Calculated properties

formula & case & functional & remark & result \\
\hline
interstitial Cl in amorphous InGaZnO$_{4}$ (cooling rate of 3 × 10¹² K/s) & at a site where it is a chloride anion at net charge -1, Cl bound to neighboring Ga at 2.41 Å and Zn at 2.42 Å, electron chemical potential at the CBM, μ_Cl = ½μ(Cl$_{2}$) & HSE06 (relaxed in HSE06) & a learned potential made the glass; not checked against measurements; one site in one model; includes a lasting rearrangement of the glass & E^f (q = -1) -0.94 eV \\
F on O's site in amorphous In-Ga-Zn oxide (In:Ga:Zn = 1:4:1) & at an O site originally bonded to Ga at 1.81 Å, Ga at 1.91 Å, In at 2.12 Å, Fermi level at the conduction band minimum, against ½F2 and ½O2 & HSE06 hybrid DFT & a learned potential made the glass; not checked against measurements; one site in one model & E^f (q = +1) -1.01 eV \\
a C vacancy near the interface of SiO2 on the polar faces of 4H-SiC (model 3) & 3.8 Å into the 4H-SiC from interface 1, the Si face, (0001), of 4H-SiC against SiO2, at a site bonded to 4 Si, Fermi level at the VBM of 4H-SiC, against graphite & HSE06 hybrid DFT & one site in one model; not checked against measurements & defect formation energy E$_{f}$ for q = +2 1.80 eV; defect formation energy E$_{f}$ for q = +1 3.06 eV; defect formation energy E$_{f}$ for q = 0 4.47 eV; defect formation energy E$_{f}$ for q = -1 7.16 eV; defect formation energy E$_{f}$ for q = -2 9.89 eV \\
Al(CH$_{3}$)$_{3}$F adsorbate on D0₂₃-type ZrAl$_{3}$(110), Al termination & - & RPBE//rev-vdW-DF2 & the same calculation in rev-vdW-DF2 missed its lab check & E$_{form}$ using solid Al and CH$_{4}$, HF and H$_{2}$ gases as references 0.26 eV \\
CH$_{3}$C(CH$_{2}$)(CH$_{3}$)N on B/Mo(110) at an B precoverage of 23.2 atoms/nm² & lateral cell area: 1.12 nm² & r2SCAN+rVV10//rev-vdW-DF2 & the same calculation in rev-vdW-DF2 missed its lab check on clean surfaces & E$_{form}$ (ref. CH$_{4}$(g), NH$_{3}$(g), H$_{2}$(g)) 2.02 eV; ΔΔE_ads vs. clean surface (positive = weaker binding) 0.64 eV \\
F_O defect in a-In-Zn-O (In/Zn = 5/1) & O site originally coordinated by Zn (2.07 Å) and three In (2.16, 2.19, 2.33 Å), E$_{F}$ at the CBM, referenced to ½F$_{2}$ and ½O$_{2}$ & HISS & a learned potential made the glass; not checked against measurements; one site in one model; includes a lasting rearrangement of the glass & E^f (q = +1) -1.08 eV \\
SiHI$_{2}$/PtSi(011) (b < a < c setting, Si-terminated) with 6.3 I/nm² preadsorbed & lateral cell area: 1.58 nm² & optB88-vdW//rev-vdW-DF2 & the same calculation in rev-vdW-DF2 missed its lab check on clean surfaces & E$_{form}$ (ref. HI(g), SiH$_{4}$(g), H$_{2}$(g)) -1.09 eV; ΔΔE_ads vs. clean surface (positive = weaker binding) 1.64 eV \\
O-covered (6.4 atoms/nm²), Al/Ni-terminated NiAl(110) surface with one H adatom added & lateral cell area: 0.94 nm² & rev-vdW-DF2 & this method missed its lab check on clean surfaces; the search may have missed a lower arrangement of the layer & ΔE$_{f}$ (vs. H$_{2}$(g)) -0.31 eV; ΔΔE_ads vs. clean surface (positive = weaker binding) 0.00 eV \\
interstitial C near the a-HfO$_{2}$/a-InGaZn$_{4}$O$_{7}$ interface & 0.4 Å into the amorphous HfO2 from interface 2, bonded to 3 O at charge +4, bonded to 2 O + 1 Zn at charge +2, Fermi level at the VBM of amorphous InGaZn4O7, against graphite & r2SCAN meta-GGA & one site in one model; not converged with the cell's size; not checked against measurements & defect formation energy E$_{f}$ for q = +3 -2.54 eV \\
Cl_O defect in a-In-Zn-O (In/Zn = 2/1) & O site with bond lengths of 2.07, 2.10 Å (O–Zn) and 2.17, 2.32 Å (O–In) before defect formation, ε$_{F}$ at the CBM, μ = ½E(Cl$_{2}$) and ½E(O$_{2}$) & r2SCAN meta-GGA & a learned potential made the glass; not checked against measurements; one site in one model & E^f (q = +1) 0.27 eV \\
atomic H adsorbed on Al/Co-terminated CoAl(110) precovered with 6.6 H per nm² & lateral cell area: 0.91 nm² & optB88-vdW//rev-vdW-DF2 & the same calculation in rev-vdW-DF2 missed its lab check on clean surfaces & ΔE$_{f}$ (vs. H$_{2}$(g)) -0.53 eV; ΔΔE_ads vs. clean surface (positive = weaker binding) 0.15 eV \\
O vacancy close to the GaN(0001)/HfO$_{2}$ interface & a-HfO$_{2}$/GaN(0001) Ga-face, interface 1, 3.3 Å into the a-HfO$_{2}$, site bonded to 4 Hf, E$_{F}$ = E$_{VBM}$(GaN), O$_{2}$ molecule reference & HSE06 hybrid DFT & one site in one model; the defect moves or rebonds away from this site; a lower structure may be missing; not checked against measurements & defect formation energy E$_{f}$ for q = +2 -2.22 eV \\
atomic H adsorbed on Ru(10$\bar{1}$5) precovered with 2.4 ethylbenzene per nm² & 1.69 nm² cell, PhEt: ethylbenzene & r2SCAN+rVV10//rev-vdW-DF2 & the same calculation in rev-vdW-DF2 missed its lab check on clean surfaces & ΔE$_{f}$ (vs. H$_{2}$(g)) -0.74 eV \\
Li interstitial near the SiO$_{2}$/Si$_{3}$N$_{4}$ interface & 3.2 Å into the amorphous SiO2 from interface 2, bonded to 3 O at charge +1, Fermi level at the VBM of amorphous Si3N4, against bcc Li & r2SCAN meta-GGA & one site in one model; not checked against measurements & defect formation energy E$_{f}$ for q = +1 -2.86 eV \\
SiH3SiH2SiH2 adsorbed on Co/Si-terminated CoSi(100) precovered with 3.4 CH2CHCH2 per nm² & 1.17 nm² cell & r2SCAN+rVV10//rev-vdW-DF2 & the same calculation in rev-vdW-DF2 missed its lab check on clean surfaces; the layer rearranges into a higher form than its reference, and a lower one may exist; the slab's lower magnetic state isn't used & formation energy w.r.t. SiH$_{4}$(g) + H$_{2}$(g) -1.64 eV \\
interstitial H near the Al$_{2}$O$_{3}$/In$_{0.5}$Ga$_{0.5}$As(110) interface & 0.2 Å into the amorphous Al2O3 from interface 2, the lower (110) face of In0.5Ga0.5As against Al2O3, bonded to 1 As at charge +1, bonded to 1 Al + 1 Ga at charge -1, Fermi level at the VBM of In0.5Ga0.5As, against H2 molecules & HISS & one site in one model; the H stays a proton, with its electrons on the stack's own atoms; not checked against measurements & defect formation energy E$_{f}$ for q = 0 0.72 eV \\